[r2SCAN] ZrBr2 (zirconium dibromide) (space group R-3), (10-11) slab, t_film = 14.5 Å: electron affinity (EA) = 4.39 eV
[HSE06] CsVCl6 (space group F-43m): calculated minimum direct band gap = 2.165 eV